Simulation summary

We ran DFT (r2SCAN) on L12 Pt3Zr [Pm-3m] and found that its calculated E_gap is 0.0 eV.
When In3P2As [P-4m2] (P-4m2-ordered, unlike-pair fraction 22%) is calculated with hybrid DFT (HSE06), the V/N is 27 Å3/atom.
When InAu2LaO4 [C2/m] is calculated with DFT (r2SCAN), the V/N is 17 Å3/atom.
When RuTiHf2 [P4/mmm] (ε_biax = -1.5% in the (001) plane) is calculated with MACE-MPA-0 (machine-learned potential), the V/N is 18 Å3/atom.
When Cd6S2Se3Te [Cm] ((001)-plane biaxial strain: +1.6%, cell clamped out of plane) is calculated with PBE0-1/3, the calculated E_gap is 2.4 eV.
We ran DFT (r2SCAN) on nickel carbide [P6_322] (ε_biax = +1.5% in the (10-10) plane) and found that its calculated E_gap is 0.0 eV.
When Zr2Si3C2Ge3 [R3m] is calculated with DFT (PBEsol), the calculated E_gap is 0.0 eV.
We ran PBEsol+D3(BJ) on Sb2Ga2SSe5 [P-3m1] (-0.5% axial strain in the [11-20] direction) and found that its N(E) within ~0.2 eV of EF is 0.174 states/eV per atom.